With DD-PBE0 on HSE06 geometries, we obtain for a Sc substitutional in silicon (Si) (charge 0, spin 1/2, about Cs symmetry, nucleus: Si with 3 Si at 2.32 Å and 1 Sc at 2.67 Å, with the most spin) (remark: sensitive to the k-mesh; rough, as it's sensitive to the k-mesh; the isotropic part lacks core polarization) a ²⁹Si a_iso of -53.5 MHz and an A_dip(²⁹Si) (A∥ = A_iso + 2A_dip) of -40.5 MHz.